We ran MS-B86bl on SnSi3O8 (Pmmm) and found that its volume is 9.1 Å³/atom.

When PbB2Se3S (C2) is calculated with r2SCAN, the volume is 21.6 Å³/atom.